Computed values

Compound	Space group	Theory	Elastic shear modulus [GPa]	Young's modulus [GPa]	Poisson's ratio σ	Density [g/cm3]	Bulk modulus B [GPa]	Elastic anisotropy (universal index)	measured
monoclinic C10H12O3	P21, #4	r2SCAN+rVV10	6.1	16.4	0.33	1.43	13.6	2.7	-
tetragonal Co1 Ga8 Gd2	P4/mmm, #123	r2SCAN meta-GGA	55.3	136	0.23	7.84	84.5	0.03	-
orthorhombic Y3 Zn1	Immm, #71	r2SCAN meta-GGA	33.3	81.1	0.22	4.96	48.0	0.16	-
monoclinic Ba5 Zn1	C2/m, #12	r2SCAN meta-GGA	7.0	17.2	0.22	3.81	10.2	0.52	-
TmPdGa2	Cmcm	r2SCAN meta-GGA	56.8	146	0.28	9.68	112	0.56	-
orthorhombic Al1 Rh5 Ti2	Pbam, #55	r2SCAN meta-GGA	108	279	0.30	9.49	231	0.54	-
Ca2MnAlSe5	Cmc21	r2SCAN meta-GGA	19.6	51.1	0.31	4.30	43.5	1.5	-
tetragonal In4 Sb3 Se1	I-42m, #121	r2SCAN+rVV10	10.0	27.8	0.39	5.44	41.6	0.14	-
orthorhombic NiGe	-	r2SCAN meta-GGA	71.2	184	0.29	8.21	148	1.3	-
monoclinic La1 Mn1 Nb1 O6 Sr1	Pc, #7	r2SCAN+U	64.7	169	0.31	5.90	146	0.15	-
monoclinic Al7 Pt4 Sc3	C2/m, #12	r2SCAN meta-GGA	47.3	127	0.34	7.71	129	0.55	-
tetragonal ordered BaW0.5Mo0.5O4	I-4, #82	r2SCAN meta-GGA	25.9	68.5	0.32	5.62	63.0	0.64	-
orthorhombic Bi2 Mo1 O6	Pbca, #61	r2SCAN meta-GGA	59.2	127	0.07	8.41	48.1	1.1	Bi2 Mo1 O6 (γ''): density = 7.85 g/cm³ (X-ray density, X-ray diffraction)
monoclinic Cu1 In1 Zn2	P21/m, #11	r2SCAN meta-GGA	14.1	39.9	0.42	7.86	80.1	12	-
Hf6CrBi2	P-62m	r2SCAN meta-GGA	51.5	133	0.29	13	104	0.59	-
monoclinic Nb1 P2	C2/m, #12	r2SCAN meta-GGA	111	271	0.22	5.33	159	0.27	density = 5.392 g/cm³ (X-ray)
ScNiRuAl	Pmmm	r2SCAN meta-GGA	86.0	220	0.28	6.80	164	0.12	-
tetragonal Al8 Fe4 Sm1	I4/mmm, #139	r2SCAN meta-GGA	86.5	207	0.20	5.09	114	0.27	-
NaSrYH6	P3	r2SCAN meta-GGA	32.7	77.6	0.19	3.03	41.4	0.08	-
YAuAl4Si2	R-3m	r2SCAN meta-GGA	55.4	139	0.26	4.82	94.6	0.25	-
monoclinic C5H6NO7V3	P21, #4	r2SCAN+rVV10	11.5	30.0	0.30	2.36	18.9	3.1	-
monoclinic Ba8 F2 Ir1	C2/m, #12	r2SCAN+rVV10	5.9	15.1	0.29	4.15	11.8	1.2	-
cubic Cu1 S4 Se4 Zr4	F-43m, #216	r2SCAN meta-GGA	32.9	84.2	0.28	4.92	64.1	0.17	-
trigonal Mn3 Nb6 O11	P-3m1, #164	r2SCAN+U	76.7	203	0.33	6.08	195	0.30	-